r2SCAN+D3(BJ)-ATM gives bromine substituting for tellurium in trigonal Hf3S3Se2Te (P3m1) (1 in 4) a substitution energy of -0.87 eV.
SevenNet-0 (machine-learned potential) predicts that lithium substituting for magnesium in tetragonal InNi2Mg (P4/mmm) (1 in 8) has a substitution energy of 0.28 eV.